Simulation summary

We ran the relaxation of a second structure type (r²SCAN) on NaIrS2 [R-3m] and found that its DFT band gap change on transformation to the chalcopyrite structure is -1.35 eV and its ΔV/V_0 (original phase → chalcopyrite) is 17.4 %.